Calculated properties

* ordered In0.25Ga0.75Se0.875S0.125 (#8), freestanding sheet, 1 monolayer: HSE06+D3 computed band gap 2.67 eV
* Mg16PSe15 (Imm2): PBEsol+D3(BJ) largest spin moment on one atom 0.295 μB
* TiPd2Au4 (C2/m), (100) surface, 9.0 Å film: BLYP (remark: doubtful: it includes the strain energy of another functional's geometry) surface energy 0.82 J/m2
* ScGe2 (Cmcm): PET-OMat-S (machine-learned potential) volume 18.6 Å³/atom
* Nb2W (I4/mmm): r²SCAN+SOC density of states within about 0.2 eV of the Fermi level 0.942 states/eV per atom, mean Fermi velocity 5.273 10⁵ m/s
* Ga4Al2N3P3 (#146), neutral vacancy on the Ga sublattice (V_Ga) (next to 3 N and 1 P), 24-atom host supercell: LAK net spin moment of the cell 1 μB, largest spin moment on one atom 0.246 μB
* Sr4Mg3Al (P4/mmm), (110) surface, 8.6 Å film: GGA-PBEsol surface energy 0.59 J/m2
* MoAlN2 (P3m1), C substituting for N (next to 3 Al and 1 Mo), 12.5% C: r2SCAN meta-GGA density of states within about 0.4 eV of the Fermi level 0.553 states/eV per atom
* In6AlP7 (R3m), Zn substituting for In (site 4 of 6), 16.7% Zn: r²SCAN+D4 computed widest gap near the Fermi level 0.996 eV, computed gap between filled and empty levels 0.000 eV
* tantalum tungsten sulfide TaW2S6 (#8), freestanding sheet, 2-layer stack: r²SCAN+D3(BJ) density of states within about 0.2 eV of the Fermi level 0.295 states/eV per atom
* SnSi2 (P2/m), As substituting for Si (site 2 of 4), 1 in 16: r²SCAN+D3(BJ)-ATM substitution energy 0.17 eV
* CaNi2Ga2 intermetallic (#139), (100) surface, film 4.1 angstroms in thickness: r2SCAN meta-GGA mean distance to the nearest neighbour 2.480 Å, distance between the film's outermost nuclei 2.756 Å, shortest distance between two atoms 2.358 Å
* ordered PbSe0.25Te0.5S0.25 (#65): AM05 volume 30.7 Å³/atom
* vanadium sulfide V5S4 (#87), C-on-S substitution (C_S), 1-in-12 replacement: HSE06 hybrid DFT substitution energy 2.29 eV
* rubidium lithium actinium antimonide RbLi2AcSb2 (#12): HSE06 hybrid DFT shear modulus (Hill average) 19.93 GPa, Young's modulus (Hill average) 47.36 GPa, Poisson's ratio (Hill average) 0.188, longitudinal speed of sound in a polycrystal 3.247 km/s, transverse speed of sound in a polycrystal 2.012 km/s, elastic Debye temperature 208.0 K
* silver chromium titanium sulfide AgCrTiS4 (#24), neutral vacancy on the Ag sublattice (V_Ag), 28-atom host supercell: r2SCAN meta-GGA (remark: doubtful: the moment doesn't fit the electron count, so bands are partly filled on this k-mesh) net spin moment of the cell 11.56 μB, largest spin moment on one atom 2.900 μB
* Mg5Zn intermetallic (#155), (10-10) surface, film 6.2 angstroms in thickness: GGA-PBEsol density of states within about 0.2 eV of the Fermi level 0.446 states/eV per atom
* FeCoGa intermetallic (#107): PBEsol+DMFT computed band gap 0.00 eV
* Ga6P3As2Sb (#8), Ge-on-As substitution (Ge_As) (site 2 of 2), 1-in-6 replacement: r2SCAN meta-GGA substitution energy 1.22 eV
* ZrTiS2Se2 (P2/m): r²SCAN+rVV10 (remark: doubtful: it includes the strain energy of another functional's geometry) formation energy -1.54 eV/atom
* cesium manganese chloride Cs2MnCl6 (#225), (110) surface, film 3.6 angstroms in thickness: PBEsol+SOC largest spin moment on one atom 2.873 μB, largest orbital moment on one atom, in size 0.002 μB
* CoNi2 intermetallic (#71), (001) surface, film 3.7 angstroms in thickness: PBEsol+SOC surface energy 2.72 J/m2
* gallium nitride, Ni-on-Ga substitution (Ni_Ga), 1-in-18 replacement: DFT-LDA (remark: doubtful: it includes the strain energy of another functional's geometry) substitution energy 3.62 eV
* V5CoPt4 intermetallic (#123): SevenNet-0 (machine-learned potential) lowest optical phonon at the zone centre (negative if imaginary) 44.13 cm⁻¹
* Hf2Ti2P5 (C2/m): PET-MAD-S 1.6 (machine-learned potential) bulk modulus 108 GPa
* RuNiGaAl intermetallic (#47): SevenNet-l3i5 (machine-learned potential) formation energy -0.56 eV/atom
* chalcopyrite magnesium silicon phosphide (#122), Hf-on-Mg substitution (Hf_Mg), 1-in-10 replacement: DD-RSH-CAM (remark: doubtful: the moment doesn't fit the electron count, so bands are partly filled on this k-mesh) computed widest gap near the Fermi level 1.289 eV, computed gap between filled and empty levels 0.000 eV, net spin moment of the cell 1.75 μB, largest spin moment on one atom 0.743 μB; vs observed: undoped MgSiP2 (chalcopyrite, I-42d): band gap = 2.03 eV
* ScPt2In, (110) film, about 9 Å thick, with Ga for the outermost In: r2SCAN meta-GGA density of states within about 0.2 eV of the Fermi level 0.406 states/eV per atom
* hafnium germanate(100) surface (#125), film 10.2 angstroms in thickness: r²SCAN+D3(BJ)-ATM electron affinity 3.58 eV
* Zr4IrPt intermetallic (#124), (101) surface, film 8.4 angstroms in thickness: GGA-PBEsol surface energy 1.97 J/m2
* Ca2PdAl3 (P63/mmc), (10-10) surface, 14.5 Å film: r²SCAN+SOC (remark: doubtful) density of states within about 0.2 eV of the Fermi level 0.366 states/eV per atom
* Zn3S2Se (#119), In-on-Zn substitution (In_Zn) (next to 4 S), 1-in-15 replacement: r²SCAN+D3(BJ)-ATM computed widest gap near the Fermi level 1.710 eV, computed gap between filled and empty levels 0.000 eV